Simulation summary

1. Si3GeO8 (space group R-3, no. 148), aluminum substitutional on silicon, 1 in 6: PBEsol lattice parameter a 6.494 angstrom, c-axis lattice parameter 7.743 angstrom, average of the 6 shortest interatomic distances from the doping site 1.917 angstrom, change in cell volume per atom 1.658 %
2. Ga5As4Sb (space group R3m), (11-20) surface, 4.1 Å film: PBE surface energy per unit area 0.39 J m⁻²
3. BiSbI6 (space group R3), sheet, 1 layer: revPBE+D3 calculated electronic band gap 2.37 eV
4. ScInO3 (space group R-3, no. 148): HSE06 calculated electronic band gap 4.92 eV
5. ilmenite CdSnO3 (space group R-3, no. 148): PBEsol elastic stiffness c44 28.81 GPa, Poisson's ratio (Voigt–Reuss–Hill average) 0.352, polycrystalline P-wave velocity 5.240 km/s, transverse acoustic velocity v_T in polycrystalline form 2.503 km/s, Θ_D (elastic) 352.7 K; vs measured: CdSnO3 (perovskite structure, Pnma): longitudinal speed of sound 6.33 km/s (polycrystal), transverse speed of sound 3.38 km/s (polycrystal)
6. GaIn3As4 (space group R3m, no. 160), (11-20)-oriented surface, 8.6 Å film: HSE06+D3(BJ)-ATM ionization potential (IP) 5.32 eV
7. WMo2 (space group Cmmm, no. 65): PET-OMAD-S (machine-learned potential) volume 15.5 Å3/atom
8. cubic SrSi2, (001)-oriented surface, 6.5 Å film: PBE (remark: doubtful: it includes the strain energy of another functional's geometry) surface energy per unit area 0.82 J m⁻²
9. SrC2-I, (110)-oriented surface, 14.6 Å film: PBEsol calculated smallest direct gap 1.840 eV
10. GaSc2AlB2N6 (space group Cm): PBE formation energy from the elements -0.93 eV atom⁻¹
11. PdSi (space group Pmmn), (001) surface, 5.0 Å film: vdW-DF vacuum work function 4.34 eV
12. Sb4Se3Te2S (space group Cm, no. 8): PBEsol+D3 formation energy from the elements -0.23 eV atom⁻¹
13. HfMoAs4 (space group Cm, no. 8), (010)-oriented surface, 5.0 Å film: r²SCAN vacuum work function 4.23 eV
14. A7 Sb, (10-11)-oriented surface, 14.4 Å film: PBE+D3(BJ) surface energy per unit area 0.50 J m⁻²
15. SnO (space group Pmn2_1, no. 31): r2SCAN+rVV10 lattice parameter a 3.303 angstrom, length of lattice vector b 5.757 angstrom, D_calc 5.884 g/cm3, average nearest-neighbor distance 2.117 angstrom, avg. interlayer spacing 5.758 angstrom; vs measured: SnO (tetragonal, P4/nmm): density 6.446 g/cm³
16. anti-rutile Ti2N: LDA average DOS within approximately ±0.2 eV of the Fermi level 0.491 states/eV per atom